Computed values

r²SCAN gives an O vacancy with added OH near the interface of SiO2 on Si0.75Ge0.25(001) strained to Si (within Si0.75Ge0.25, 0.3 Å from interface no. 1) (remark: one site in one model; one charge is only metastable; a lower structure may be missing; the same calculation in HSE06 missed its lab check) a trap energy E_T − E_V for the +1/-1 transition, with respect to the Si0.75Ge0.25 valence band of 0.81 eV.

DD-PBE0 on HSE06 geometries predicts that a vanadium interstitial defect in zincblende SiGe (space group F-43m, no. 216) (an ordered alloy, charge +2, spin 3/2, about Td symmetry, nucleus: Si with 4 Ge at 2.39 to 2.40 Å, 4.62 Å from the atom with the most spin, mean of 12 alike) has a ∫(ρ↑ − ρ↓) dV over the atom's Voronoi cell of -0.001 electrons.

LAK on r2SCAN geometries gives an O atom (bonded to 1 In and 2 Zn; 3.40 Å from the defect) at an O vacancy (charge 0; the missing O was bonded to 2 In and 1 Ga; nearest metals In at 1.3 Å, In at 1.9 Å, Ga at 2.6 Å, Zn at 3.1 Å and In at 3.9 Å) in amorphous In-Ga-Zn oxide (In:Ga:Zn = 4:1:1) (remark: such values missed their lab check; a learned potential made the glass) a ¹⁷O quadrupolar coupling constant C_Q of 5.00 MHz.

CCSD(T)//ωB97X-D3(BJ) gives the gas-phase dissociative electron attachment e⁻ + Ir(allyl)(CO)2 → Ir(CO)2⁻ + allyl (remark: not checked against measurements) an E_th (thermochemical, 0 K) of 1.38 eV.

DD-PBE0 on HSE06 geometries gives Be on Ga's site next to Ti on Ga's site in β-Ga2O3 (space group C2/m) (charge +1, spin 1/2, on the Ga site with 4 O at a mean 1.84 Å and the Ga site with 6 O at a mean 2.00 Å, about Cs symmetry, nucleus: O with 1 Be at 1.92 Å and 2 Ga at 2.10 Å, with the most spin) a Fermi contact hyperfine coupling a_iso of ¹⁷O of -52.9 MHz, a ¹⁷O dipolar hyperfine coupling T (A∥ = a_iso + 2T) of -134 MHz, a ¹⁷O quadrupolar coupling constant C_Q of -14.4 MHz and a ∫(ρ↑ − ρ↓) dV over the atom's Voronoi cell of 0.921 electrons.

HSE gives the Pt_Si-Se_Si associate in diamond cubic elemental silicon (space group Fd-3m, no. 227) (charge 0, spin 1, about C3v symmetry, nucleus: Si with 4 Si at 2.35 to 2.36 Å, 6.0 Å from the atom with the most spin, mean of 3 alike) (remark: the ground state is unsure; sensitive to the k-mesh; the isotropic part lacks core polarization) an isotropic hyperfine interaction with the ²⁹Si nucleus of -5.28 MHz and an anisotropic ²⁹Si hyperfine constant b (A∥ = a + 2b) of -0.88 MHz.

harmonic transition-state theory on r2SCAN+rVV10//rev-vdW-DF2 predicts that the SiH3CH3* → CH3* + SiH3* step on Si-terminated tetragonal-phase WSi2(112) at an O pre-coverage of 12.9 nm⁻² (cell cross-section 1.24 nm^2) (remark: the same calculation in rev-vdW-DF2 missed its lab check on clean surfaces' barriers; the surface itself rearranges; the layer rearranges into a higher form than its reference, and a lower one may exist; may include a further rebuilding of the surface) has a log10 of the rate constant of the forward reaction in s⁻¹ at 200 °C of -24.3, a log10 of the rate constant of the forward reaction in s⁻¹ at 300 °C of -18.0, a log10 of the rate constant of the forward reaction in s⁻¹ at 400 °C of -13.6, a log10 of the backward rate constant in site⁻¹ s⁻¹ at 300 °C and unit coverages of -15.9 and a log₁₀ of the reaction probability per gas-surface collision at 300 °C, without blocking by the layer of -28.6.

r2SCAN ΔSCF on HSE06 geometries gives an Al atom (bonded to 4 O at 1.72 to 1.87 Å; 2.0 Å from the defect's centre; 0.8 Å into the amorphous Al2O3 from the interface) at an O vacancy (charge +2; 0.6 Å into the amorphous In3GaZn2O8 from the interface) in a stack of a-Al2O3/a-In3GaZn2O8 stack (remark: atoms' shifts narrowly missed their lab check; one small model of the interface; includes a wider rearrangement of the stack; atoms move off their sites; the frozen core made Al's shifts 12% off in test molecules) an Al 2p CLS vs. mean BE inside defect-free a-Al2O3 of 1.09 eV.

harmonic transition-state theory on RPBE//rev-vdW-DF2 gives loss of CO from adsorbed Ru(CO)5, giving Ru(CO)4* and CO*, on Al-terminated RuAl(100) already carrying 5.0 C2H5 per nm² (cell cross-section 1.61 nm^2) (remark: may be too fast, as any rise to the separated fragments isn't counted; the reactant is unbound in this method, so this means little) a log10 of the rate constant of the forward reaction in s⁻¹ at 200 °C of -0.9, a log10 of the rate constant of the forward reaction in s⁻¹ at 300 °C of 1.5 and a log10 of the rate constant of the forward reaction in s⁻¹ at 400 °C of 3.3.

r2SCAN+rVV10 gives a top Cu atom (originally bonded to 4 Cl) carrying 2 PEt3 on CuCl2(001) (1.67 nm^2 surface supercell) (remark: a lower magnetic state may exist; a state may be metastable; a structure isn't fully relaxed; another spin state is close in energy; includes a change of distant moments; its electronic state is in doubt) a Cu Bader charge of 0.68 e, a total ligand charge by Bader partitioning of 0.76 e, an outward relaxation of the Cu atom of 2.90 Å, a shortest copper–surface bond length of 2.35 Å and a remaining surface coordination of the Cu atom, ligands excluded of 2.

HSE06 on r2SCAN geometries gives an O atom (bonded to 2 Ga and 2 Zn; 3.56 Å from the defect) at interstitial H (charge -1; as a hydroxyl; nearest metals Zn at 2.7 Å, Ga at 2.7 Å, Ga at 2.9 Å, In at 2.9 Å and Ga at 3.2 Å) in a-In–Ga–Zn–O with cation ratio In:Ga:Zn = 1:3:2 (remark: such values missed their lab check; a learned potential made the glass; metals trap two of the electrons, and in HSE06 such forms are almost never as stable as charge +1) a ¹⁷O quadrupolar coupling constant C_Q of -2.92 MHz.

RPBE//rev-vdW-DF2 predicts that the reaction RuO(cymene)* → Ru(cymene)* + O* on Ru(10-15) precovered with 8.9 O per nm² (1.69 nm² cell, cymene: p-cymene) (remark: the layer has a lower arrangement that the search missed; the search may have missed a lower arrangement of the layer; the clean surface was searched harder than the layer; it binds differently on the clean surface; the clean surface's cell may differ in width; the top lies below the separated reactants or products) has a TS energy shift, covered minus clean surface, gas-referenced of 0.92 eV.

r2SCAN on HSE06 geometries predicts that the Si_Hf-V_Hf associate in hafnon (hafnium(IV) silicate) (charge 0, spin 1, about C1 symmetry, nucleus: Hf with 8 O at 1.99 to 2.37 Å, 2.37 Å from the atom with the most spin) has a ∫(ρ↑ − ρ↓) dV over the atom's Voronoi cell of -0.009 electrons.

PBEsol (partly with r2SCAN force constants) + T-matrix and Boltzmann transport predicts that a Co_Ga center in zincblende gallium(III) antimonide (defect charge -1, spin moment 3 μ_B, concentration 1·10²⁰ cm⁻³, neglecting scattering by free electrons and holes) (remark: the same calculation in r2SCAN missed its lab check on dopants that give free carriers; the defect's scattering is probably a little low; leaves out scattering by the defect's spin or reorientation; the host's gap nearly or wholly closes in this functional) has a κ_L at 200 K of 35.9 W/m·K, a κ_L at 400 K of 17.4 W/m·K and a κ_L at 600 K of 10.8 W/m·K.

rev-vdW-DF2//r2SCAN+rVV10 predicts that the reaction Al(OH)3* → Al(OH)3(g) at the added Al atom (originally bonded to 5 F) on α-AlF3 (01-12) surface with one additional AlF3 unit on it (1.92 nm^2 surface supercell) (remark: not checked against measurements; a state is an ion pair, not a neutral adsorbed molecule) has an etch product desorption energy of 4.10 eV.

r2SCAN+rVV10 gives Ca and Ti co-doped wurtzite AlN (8.33% and 8.33% of cation sites, respectively) ((0001) layer, -2% biaxial strain, one quasi-random Al40Ca4Ti4N48 structure, lowest polarization-inversion path found with no constraint on the path, 48 formula units) a volume per cation at the transition state of 21.91 Å3, a saddle-point c/a ratio of 1.672 and a calculated band-gap energy (at the transition state) of 2.1 eV.

DD-r2SCAN predicts that Ga on Al's site next to La on Al's site in α-Al2O3 (space group R-3c) (in its lowest form at each charge) (remark: the supercell may bias an open shell's anisotropy; not checked against measurements) has a lowest of the three principal elastic dipole components, charge +1, Fermi level pinned to the VBM (positive = lattice dilation) of 33.6 eV, a middle principal elastic dipole moment at charge +1, Fermi level at VBM (sign convention: positive expands the crystal) of 35.8 eV and a P_1 in the +1 charge state for E_F = E_v (elastic dipole principal values ordered P_1 ≥ P_2 ≥ P_3, positive for dilatation of the crystal) of 42.7 eV.

HSE predicts that Cr adatom on a freestanding 1T-phase HfS2 monolayer (remark: such values missed their lab check) has a (0/1−) charge transition level above the VBM of 2.22 eV, a (0/1−) charge transition level below the CBM of -0.04 eV and an ε(0/-1) vs. vacuum of -4.84 eV.

PBE0-D3(BJ)/SMD//B3LYP-D4 gives Si-N bond breaking by H2O (aqueous, Si3N4 cluster model SiF3-N(SiH3)2) (cluster-continuum, 1 added explicit waters, pure H2O, addition–elimination via an adduct) (remark: this method missed its lab check; ωB97M-V's Si-N barriers are far below those from measured etch rates) a Gibbs energy of activation at 25 °C taken as the largest increase from the reactants or any preceding minimum of 60.4 kJ mol⁻¹ and a log10 of the Eyring rate constant per bond (s⁻¹) in pure water at 25 °C of 2.2.

HSE gives interstitial N near the interface of SiO2 on Si3N4 (1.2 Å into the amorphous SiO2 from interface 1, bonded to 1 N at charge +3, bonded to 3 Si at charge -3) (remark: one site in one model; the defect moves or rebonds away from this site) a net spin magnetic moment in charge state -3 of 0.00 μ_B, a distance from the N atom to its nearest bonded neighbor, Si, in the -3 charge state of 1.668 Å and an intrinsic atomic orbital (IAO) partial charge of N in charge state -3 of -1.17 e.

HSE gives a Ga dangling bond (backed by three N) near the interface of SiO2 on the polar faces of Al0.25Ga0.75N (0.6 Å into the Al0.25Ga0.75N from interface 1, the metal face, (0001), of Al0.25Ga0.75N against SiO2, total charge 0, reaction: among the atoms of Ga-H + HF, a step that breaks Ga-H and O-H and forms Al-F, Ga-O, Ga-O and H-H) (remark: one path at one site in one model; may include a change elsewhere in the stack; not checked against measurements) an energy of the final state relative to the initial state of 0.60 eV.

HSE predicts that the In_Hf-Sc_Hf associate in monoclinic hafnium(IV) oxide (space group P2_1/c, no. 14) (charge -1, spin 1/2, about C1 symmetry, nucleus: O with 1 Hf at 2.10 Å, 1 Sc at 2.10 Å, 1 In at 2.40 Å and 1 O at 2.40 Å, with the most spin) (remark: a lower, rearranged state exists) has a l = 1 component of the spin population in the atom's PAW sphere of 0.589 electrons.

r2SCAN+rVV10 gives monoclinic P21/c Hf0.5Zr0.5O2 co-doped with La (3.12%) and P (3.12%) on the cation sublattice (no applied stress, one SQS realization with cell contents Hf15Zr15LaPO64) an effective number of nearest neighbors of P of 4.0, an average length of bonds to P of 1.560 Å, an effective number of nearest neighbors of O of 3.2 and an average length of bonds to O of 2.096 Å.

HSE06 on r2SCAN+rVV10 geometries predicts that wurtzite AlN with Fe on 8.33% of the cation sites (stress-free, one quasi-random Al44Fe4N48 cell) (remark: this method missed its lab check) has a calculated band-gap energy (counting any defect levels) of 3.1 eV.

HSE gives an N dangling bond (backed by two Si and one Ga) with O in place of the N near the interface of Si3N4 on the polar faces of Al0.25Ga0.75N (1.4 Å into the amorphous Si3N4 from interface 1, the metal face, (0001), of Al0.25Ga0.75N against Si3N4) (remark: one site in one model; one charge is only metastable; the defect moves or rebonds away from this site; its depth differs with its charge; this method missed its lab check) a trap energy E_T − E_V for the 0/-2 transition, with respect to the Al0.25Ga0.75N valence band of 3.83 eV.

DD-RSH-CAM predicts that an Ag_i center in B20 ruthenium monosilicide (remark: an unsure finite-size correction; a lower state may be missing; the guest may have taken a host atom's site; spin-orbit coupling matters here, and is left out; less sure for a partly filled d or f shell; a charge may not be stable; this method missed its lab check) has a (1+/0) charge transition level above the VBM of 0.27 eV and a (1+/0) charge transition level below the CBM of 0.20 eV.

r2SCAN+rVV10 predicts that a C atom (in C6H18N3Ti; bonded to 3 H and N; one of 6 alike) of the adsorbed product of the step O-H* + Ti(NMe2)4 → O-Ti(NMe2)3* + HNMe2 on hydroxylated cubic bixbyite Y2O3(111) (3.1 bridging OH/nm²) (surface coverage 0.52 nm⁻²) (remark: the product may have lower forms) has a d_min(C–H) of 1.09 Å, a distance from C to its farthest bonded H neighbor of 1.10 Å, a bond distance R(C–N) of 1.47 Å and a height relative to the topmost heavy atom of the surface before adsorption of 1.6 Å.

LC-ωPBE-D3(BJ)/SMD//B3LYP-D4 gives aqueous Si–N bond cleavage in Si(NHSiH3)2F-NHSiH3 (Si3N4 cluster model) by H2O with the assistance of H3PO4 (with 3 extra explicit water molecules and 1 M etchant, via an associative route) (remark: this method missed its lab check) a Gibbs free energy change from the isolated reactants to the second transition state (hydrogen transfer) at 25 °C of 29.5 kJ mol⁻¹, a ΔG(IM2) relative to isolated reactants (adduct, T = 25 °C) of 1.7 kJ mol⁻¹ and a G_rel of the 3rd TS (H transfer, T = 25 °C, zero at separated reactants) of 28.8 kJ mol⁻¹.

harmonic transition-state theory on RPBE//rev-vdW-DF2 gives the reaction cyclo[CCHCH(O)CHCH]* → cyclo[CCCHCH(O)CH]* + H* on Rh(100) a log10 of the rate constant of the forward reaction in s⁻¹ at 200 °C of 7.6, a log10 of the rate constant of the forward reaction in s⁻¹ at 300 °C of 8.7, a log10 of the rate constant of the forward reaction in s⁻¹ at 400 °C of 9.4 and a log10 of the backward rate constant in site⁻¹ s⁻¹ at 300 °C and unit coverages of 9.0.

PBE0-D3(BJ)//ωB97X-D3(BJ) gives the gas-phase dissociative electron attachment e⁻ + ScCp2(SH) → ScCp2 + SH⁻ (remark: not checked against measurements) an E_th (thermochemical, 0 K) of 1.59 eV.

rev-vdW-DF2 gives atomic Cl adsorbed on Si-terminated IrSi(011) (axes b < a < c) precovered with 19.1 Ir per nm² (cell cross-section 1.57 nm^2) a net Bader charge of the adsorbate of -0.32 e, a work function change upon adsorption, ΔΦ of -0.05 eV and a maximum harmonic vibrational wavenumber of the adsorbate of 270 cm⁻¹.

r2SCAN+rVV10 gives the reaction O-SiH2(NHtBu)* + iPrOH → O-SiH2(OiPr)* + tBuNH2 (co-reactant's ligand exchange; following O-H* + SiH2(NHtBu)2 → O-SiH2(NHtBu)* + tBuNH2; the grafted Si is bonded to one O of the surface) on α-cristobalite SiO2(101) surface with 4.9 single silanol groups/nm² (slab area 1.63 nm² per cell) (remark: this method missed its lab check on barriers; a higher saddle may lie on the way; the by-product is still bonded) a reverse barrier from the adsorbed products of 0.16 eV.